{"formula": "SnF4 (001)", "case": "top Sn atom (originally bonded to 6 F) carrying 4 HCOO (the surface has 4 F fewer), 1.65 nm² cell", "xc": "r2SCAN+rVV10", "remark": "a state may be metastable", "Sn Bader charge [e]": 2.64, "sum of the Bader charges of the ligands [e]": -2.28, "outward relaxation of the Sn atom [Å]": 1.41, "minimum Sn-surface bond length [Å]": 2.06, "residual coordination number of the Sn atom to the surface": 2}
{"formula": "Zn2SnO4 (P4122) doped to 3.1×10²¹ cm⁻³ with In on the Zn sublattice (12.5% of sites)", "case": "periodic array of neutral dopants, site beside 4 O, at the undoped r2SCAN lattice, site symmetry 2, no spin-orbit coupling", "xc": "DFT (r2SCAN)", "remark": "the same calculation in HSE06 missed its lab check; another form is close in energy, and other methods may prefer it", "Drude effective mass in the c direction of the dopant-free host with the same number of electrons in rigid bands [m0]": 0.580, "free-carrier optical mass for light polarized perpendicular to c (rigid-band host, equal electron concentration) [m0]": 0.596}
{"formula": "an O vacancy in amorphous In-W-Zn oxide (In:W:Zn = 3:1:2)", "xc": "HSE06 (relaxed in HSE06)", "remark": "a learned potential made the glass; not checked against measurements; the RPA puts such levels lower in energy; single trapped electrons weren't searched, and may be lower in hybrids; at some sites another trap is over 1 eV lower", "standard deviation across sites of the ε(+2/0) level, with the +2 and 0 states at the same site [eV]": 0.34}
{"formula": "AlP (space group F-43m) doped with 7.6×10²⁰ cm⁻³ Zn occupying 3.12% of the Al sublattice", "case": "periodic array of neutral dopants, at the undoped r2SCAN lattice, no spin-orbit coupling", "xc": "DFT (r2SCAN)", "remark": "not checked against measurements", "VBM shift upon doping, with host-core alignment [eV]": 0.124, "Bloch spectral weight of the VB edge [%]": 90, "Zn character at the top of the valence band [%]": 4.0, "CBM shift upon doping, with host-core alignment [eV]": 0.070, "retained spectral weight at the conduction band minimum (CBM) [%]": 99, "Zn contribution to the conduction band minimum [%]": 1.2}
{"formula": "Cu2O", "sg": "Pn-3m", "case": "interstitial H next to Na on the Cu site, in its lowest form at each charge", "xc": "DFT (r2SCAN)", "remark": "the supercell may bias an open shell's anisotropy; not checked against measurements", "biaxial strain coefficient of the defect formation energy ((001) plane, tensile positive), lowest value over all orientations, charge state 0 [meV/%]": -32, "largest (most positive or least negative) strain derivative of the formation energy among defect orientations, (001) biaxial tension, q = 0 [meV/%]": 9, "lowest slope of formation energy vs. tensile strain among defect orientations, uniaxial stress along [110], charge 0 [meV/%]": -14, "maximum ∂E_form/∂ε over orientations, uniaxial tension along [110] with lateral relaxation, charge state 0 [meV/%]": 16}
{"formula": "outward diffusive transport of H at the mixed Al–Ir termination of IrAl(110)", "case": "the most weakly bound atom of an adsorbed layer of 9.8 H atoms/nm² (5 per cell), with the others left on the surface, from its most stable site up to 2.15 Å deep to that on the surface", "xc": "rev-vdW-DF2", "remark": "not checked against measurements; the saddle leads to a state with another adatom moved; not the effective barrier, as the route passes a lower minimum that would trap the atom", "saddle-point energy relative to the initial site, ZPE not included [eV]": 0.10}
{"formula": "amorphous In-Zn mixed oxide with a molar In-to-Zn ratio of 1:1", "case": "O atom (bonded to 3 In and 1 Zn; 2.99 Å from the defect) at an O vacancy holding two H (charge 0; as two H on metals; the missing O was bonded to 3 In and 1 Zn; nearest metals Zn at 1.9 Å, In at 2.1 Å, In at 2.2 Å, In at 2.8 Å and In at 3.0 Å)", "xc": "LAK on r2SCAN geometries", "remark": "such values missed their lab check; a learned potential made the glass", "¹⁷O NMR quadrupolar coupling parameter C_Q [MHz]": -1.47}
{"formula": "amorphous InGaZnO4 surface carrying 6.9 × 10¹⁴ OH/cm²", "case": "band of the bend of OH bonded to Ga and In (the 5th highest in wavenumber of 5 such; one mode per cell) at the reacting site after the step O-SiH2(NEt2)* + H2O → O-SiH2(OH)* + HNEt2 (earlier: SiH2(NEt2)2 binds at O-H and loses NEt2 as HNEt2), 1.2 nm² cell", "xc": "r2SCAN+rVV10", "remark": "such values missed their lab check in r2SCAN+rVV10; one small patch, and a learned potential made the glass; the product may have lower forms", "harmonic vibrational frequency [cm^-1]": 431}
{"formula": "C", "sg": "Fd-3m", "case": "Sn on C's site next to interstitial C, in its lowest form at each charge", "xc": "hybrid DFT (HSE06)", "remark": "depends on the cell's size", "charge-state -1 relaxation volume, Fermi level pinned to the valence band edge [Å3]": 26.9, "relaxation volume (charge state -1, electron reservoir at the CBM) [Å3]": 26.0, "lower bound over defect orientations of the formation energy change per unit tensile biaxial strain in the (001) plane, charge -1, Fermi level at VBM [meV/%]": -1606, "(dE_f/dε_∥)_max over orientations, (001) biaxial strain, tension positive, q = -1, EF = E_VBM [meV/%]": -952, "dE_f/dε for uniaxial stress ∥ [110] (ε > 0 in tension, q = -1, EF = E_VBM, min. over orientations) [meV/%]": -866, "maximum strain derivative of the defect formation energy over orientations, uniaxial tension along [110], charge state -1, Fermi level at the VBM [meV/%]": -418}
{"formula": "hydroxylated (-111) surface of monoclinic HfO2, bearing 2.3 terminal and 2.3 bridging OH groups per square nanometre", "case": "reaction O-Zr(C5H5)(NMe2)2* + H2O → O-Zr(C5H5)(NMe2)(OH)* + HNMe2 (co-reactant's ligand exchange; following O-H* + ZrCp(NMe2)3 → O-Zr(C5H5)(NMe2)2* + HNMe2; the grafted Zr is bonded to two O of the surface), 1.31 nm² cell", "xc": "r2SCAN+rVV10", "d_Zr-O (new bond, final state) [Å]": 2.13}
{"formula": "P42/nmc tetragonal ZrO2 containing 6.25% scandium and 3.12% tungsten on the metal sites", "case": "stress-free, one quasi-random Zr29Sc2WO64 cell", "xc": "DFT (LDA)", "remark": "not checked against measurements; the cell is held, and may deform if free", "ε∞ (mean)": 5.62}
{"formula": "EtOH adsorbed on hydroxylated tetragonal SrTiO3(001), SrO-ended, with 3.3 OH that bridge two Sr and 3.3 lattice OH per nm²", "case": "coverage 0.83 per nm², intact", "xc": "r2SCAN+rVV10", "remark": "the real surface's reconstruction is left out; the surface is metastable, as it has a lower form; at best metastable, as a reacted form is lower in r2SCAN+rVV10", "distortion energy of the surface on adsorption [eV]": 0.22, "adsorbate strain energy (distortion/interaction analysis) [eV]": 0.06, "interaction energy of adsorbate and substrate frozen in their adsorbed geometries [eV]": -1.41, "ΔEc,nl on adsorption (nonlocal dispersion term) [eV]": -0.26}
{"formula": "InP", "sg": "F-43m", "case": "ordered alloy with S on 1 of 8 P sites, neutral In8P7S cell of symmetry F-43m, in tension along [111], other stresses relaxed", "xc": "DFT (r2SCAN)", "transverse strain perpendicular to the loading direction and to [1-10] at 1% tensile strain [%]": -0.3, "transverse strain perpendicular to the loading direction and to [1-10] at 2.5% tensile strain [%]": -0.7, "transverse strain perpendicular to the loading direction and to [1-10] at 5% tensile strain [%]": -1.3, "transverse strain perpendicular to the loading direction and to [1-10] at 7.5% tensile strain [%]": -1.8, "transverse strain perpendicular to the loading direction and to [1-10] at 10% tensile strain [%]": -2.3, "transverse strain perpendicular to the loading direction and to [1-10] at 12.5% tensile strain [%]": -2.6}
{"formula": "8-formula-unit CaTiO3 perovskite supercell with 4 Na substituted for Ca and 4 Ta for Ti", "case": "one quasi-random cell, stress-free, space group P1, pseudocubic axes a ≤ b ≤ c", "xc": "DFT-PBEsol", "remark": "not checked against measurements; the perovskite cell's tilts and polarity may come from its cation order", "mean octahedron–anion–octahedron bond angle [deg]": 155.2, "greatest deviation of any interaxial angle from 90° [deg]": 1.0}
{"formula": "added Ti atom in a-Al3O3N", "case": "charge +3, Fermi level at mid-gap, mean over cells' lowest sites", "xc": "DFT (r2SCAN)", "remark": "not checked against measurements; a learned potential made the glass; the glass settled further in some cells", "insertion energy relative to bulk Ti [eV]": -0.03, "insertion energy relative to an isolated Ti atom [eV]": -4.68}
{"formula": "hydrogen interstitial (H_i) in a-In-Sn-Zn-O with In:Sn:Zn = 1:1:1", "case": "mean over samples", "xc": "HISS", "remark": "a learned potential made the glass; the activation energy is too high, to judge by measurements on In-Ga-Zn oxides", "Em (long-range, from the deepest site), q = +1 [eV]": 1.60}